Compound  Space group  Functional  Remark  Bulk elastic modulus [GPa]  observed
RbYSTe  R3m  DFT-PBEsol  -  37  -
NbZn₂Mg  P4/mmm  DFT-PBEsol  -  111  -
NaPdO₆Br  P312  DFT (LDA)  -  76  -
Pt4Ge4TeS3  R3  PET-MAD-S 1.6 (machine-learned potential)  -  135  -
rock-salt YSb  Fm-3m  DFT-r2SCAN  -  64  bulk modulus = 58 GPa
SnPb₃STeSe₂  Pmm2  DFT-PBEsol  -  47  -
ordered Sc₀.₅In₀.₅N  Cmmm  PET-OMAD-S (machine-learned potential)  -  181  -
BaGd₂O₃  P-3m1  MACE-MPA-0 (machine-learned potential)  not the ground state  86  -
Cd₄SSeTe₂  P-42m  Stillinger-Weber (force field)  -  48  -
ordered MgS₀.₂Te₀.₈  Imm2  DFT-PBEsol  -  39  -
ZnAl2SnO6  P-3m1  rVV10  -  93  -
HfZrTiS₆  Cm  MACE-MPA-0+D3(BJ) (machine-learned potential)  -  45  -